Calculated properties

Rh2CoNi2Al5 (C2/m), (100) surface, 17.6 Å film | PBEsol | average nearest-neighbour interatomic distance: 2.443 Å | slab thickness d between the centres of the outermost atoms: 16.25 Å | shortest nearest-neighbor distance: 2.310 Å
trigonal BaSi2 (P-3m1), (11-20) surface, 6.1 Å film | PBE | average nearest-neighbour interatomic distance: 2.773 Å | slab thickness d between the centres of the outermost atoms: 4.848 Å | shortest nearest-neighbor distance: 2.386 Å
PtF4 (Fdd2), (100) surface, 11.6 Å film | PBEsol | average nearest-neighbour interatomic distance: 1.891 Å | slab thickness d between the centres of the outermost atoms: 11.72 Å | shortest nearest-neighbor distance: 1.849 Å
CoNiAl5(0 1 0) surface (Cm, no. 8), 5.6 Å slab | PBEsol | average nearest-neighbour interatomic distance: 2.368 Å | slab thickness d between the centres of the outermost atoms: 4.962 Å | shortest nearest-neighbor distance: 2.300 Å
rutile titania(1 1 0) surface, 9.6 Å slab | LDA | average nearest-neighbour interatomic distance: 1.866 Å | slab thickness d between the centres of the outermost atoms: 8.838 Å | shortest nearest-neighbor distance: 1.810 Å
LaAgO2(11-20) surface (R-3m, no. 166), 3.8 Å slab | PBE | average nearest-neighbour interatomic distance: 2.079 Å | slab thickness d between the centres of the outermost atoms: 1.715 Å | shortest nearest-neighbor distance: 2.025 Å
Fe2Ni(1 1 0) surface (I4/mmm, no. 139), 3.5 Å slab | PBE | average nearest-neighbour interatomic distance: 2.416 Å | slab thickness d between the centres of the outermost atoms: 1.675 Å | shortest nearest-neighbor distance: 2.394 Å
Ta2NbC3(10-10) surface (P-3m1, no. 164), 5.5 Å slab | PBE | average nearest-neighbour interatomic distance: 2.047 Å | slab thickness d between the centres of the outermost atoms: 4.313 Å | shortest nearest-neighbor distance: 2.013 Å
scheelite-type calcium molybdate(0 0 1) surface, 11.6 Å slab | PBE | average nearest-neighbour interatomic distance: 1.889 Å | slab thickness d between the centres of the outermost atoms: 10.58 Å | shortest nearest-neighbor distance: 1.760 Å
HfTaC2(10-10) surface (R-3m, no. 166), 4.6 Å slab | PBEsol | average nearest-neighbour interatomic distance: 2.082 Å | slab thickness d between the centres of the outermost atoms: 3.512 Å | shortest nearest-neighbor distance: 1.993 Å
B20 ruthenium monosilicide(0 0 1) surface, 4.7 Å slab | PBEsol | average nearest-neighbour interatomic distance: 2.381 Å | slab thickness d between the centres of the outermost atoms: 3.010 Å | shortest nearest-neighbor distance: 2.378 Å
sodium bismuth sulfide(11-20) surface (R-3m, no. 166), 6.1 Å slab | PBE | average nearest-neighbour interatomic distance: 2.788 Å | slab thickness d between the centres of the outermost atoms: 3.915 Å | shortest nearest-neighbor distance: 2.723 Å
Ta2W2CN3 (P3m1), (11-20) surface, 7.3 Å film | PBEsol | average nearest-neighbour interatomic distance: 2.104 Å | slab thickness d between the centres of the outermost atoms: 5.746 Å | shortest nearest-neighbor distance: 2.023 Å
CoNi(0 0 1) surface (Fd-3m, no. 227), 3.5 Å slab | PBEsol | average nearest-neighbour interatomic distance: 2.345 Å | slab thickness d between the centres of the outermost atoms: 1.633 Å | shortest nearest-neighbor distance: 2.328 Å
TiTaGe2(0 1 0) surface (Amm2, no. 38), 4.5 Å slab | LDA | average nearest-neighbour interatomic distance: 2.568 Å | slab thickness d between the centres of the outermost atoms: 2.769 Å | shortest nearest-neighbor distance: 2.481 Å
Ga3AlAs4 (R3m), (11-20) surface, 4.0 Å film | PBEsol | average nearest-neighbour interatomic distance: 2.394 Å | slab thickness d between the centres of the outermost atoms: 2.515 Å | shortest nearest-neighbor distance: 2.390 Å
ordered NiGe0.5Si0.5(0 0 1) surface (P2_1/m, no. 11), 17.0 Å slab | PBEsol | average nearest-neighbour interatomic distance: 2.289 Å | slab thickness d between the centres of the outermost atoms: 15.88 Å | shortest nearest-neighbor distance: 2.251 Å
La2TeI2 (R-3m, no. 166), isolated sheet, 2-layer slab | PBE+D3(BJ) | average nearest-neighbour interatomic distance: 3.194 Å | geometric thickness (center to center of the outermost atoms): 18.55 Å | mean interlayer distance: 10.88 Å
Sn4SeS7 (P3m1), sheet, 2 layers | PBE+D3(BJ) | average nearest-neighbour interatomic distance: 2.596 Å | geometric thickness (center to center of the outermost atoms): 8.953 Å | mean interlayer distance: 5.833 Å
D022 TiAl3 (I4/mmm), (100) surface, 7.7 Å film | PBE | average nearest-neighbour interatomic distance: 2.721 Å | slab thickness d between the centres of the outermost atoms: 5.864 Å | shortest nearest-neighbor distance: 2.706 Å
ordered Cd0.5Hg0.5Se0.5Te0.5(11-20) surface (R3m, no. 160), 8.9 Å slab | PBEsol | average nearest-neighbour interatomic distance: 2.645 Å | slab thickness d between the centres of the outermost atoms: 7.466 Å | shortest nearest-neighbor distance: 2.592 Å
PdTa2S3Se3 (Cm, no. 8), isolated sheet, 2-layer slab | PBE+D3(BJ) | average nearest-neighbour interatomic distance: 2.445 Å | geometric thickness (center to center of the outermost atoms): 9.456 Å | mean interlayer distance: 5.908 Å
Nb2CN (Imm2), (100) surface, 8.9 Å film | r2SCAN | average nearest-neighbour interatomic distance: 2.144 Å | slab thickness d between the centres of the outermost atoms: 7.291 Å | shortest nearest-neighbor distance: 2.008 Å
ordered Hf0.75Ti0.25S2 (P2/m, no. 10), isolated sheet, 1L | PBE+D3(BJ) | average nearest-neighbour interatomic distance: 2.496 Å | geometric thickness (center to center of the outermost atoms): 2.975 Å | lattice parameter along the a axis: 3.570 Å | b: 12.33 Å